Simulation summary

r2SCAN+rVV10 predicts that a Cl atom (bonded to Ti, and to W of the surface; one of 4 alike) of intact adsorbed TiCl4 on bare W(110) surface (coverage 0.88 per nm²) (remark: at best metastable, as a reacted form is lower) has a Cl–Ti bond length of 2.41 Å, an adsorbate–surface Cl–W bond length of 2.50 Å and a height z (z = 0 at the top heavy atom of the adsorbate-free surface) of 2.6 Å.